Computed values

According to SevenNet-l3i5 (machine-learned potential), BiAsTe3 (space group P21/m) has a K_0 of 19 GPa.
At the r2SCAN level, Zr2TiPdNi3P4 (space group Pm) shows a volume of 14.7 A^3/atom.
According to HSE06+D3(BJ), a free-standing 2D crystal of iron rhodium selenide FeRhSe2 (space group P-4m2) (2 layers) has a theoretical band gap of 0.00 eV.
At the r2SCAN+SOC level, a neutral In vacancy (next to 12 Sr) in Sr7In3O2 (space group P2/m) (24-atom cell, from the pure elements) shows a defect formation enthalpy ΔH_f of 2.75 eV.
According to HSE06, the (001) face of hafnium cobalt nitride Hf2CoN2 (space group I4/mmm) (17.4 Å film) (remark: doubtful: it includes the strain energy of another functional's geometry) has a surface energy γ of 1.55 J/m².
At the HSE06 level, Pt substituting for Cu in Sc2CuSi3 (space group Fmmm) (1 in 6) shows a density of states N(E) averaged over approximately E_F ± 0.4 eV of 0.280 states/eV per atom.
At the r2SCAN level, a neutral Ge monovacancy in cobalt germanide Co7Ge (space group Pmm2) (32-atom cell) shows an average outward displacement of the defect's nearest neighbors of -0.072 angstrom and a largest displacement of a host atom of 0.106 angstrom.
According to r2SCAN+D3(BJ)-ATM, a neutral Ge vacancy in Rb2GeCl4Br2 (space group I4/mmm) (36-atom cell) has a total spin magnetic moment of the cell of 4 Bohr magnetons and a maximum site-projected spin moment of 0.747 Bohr magnetons.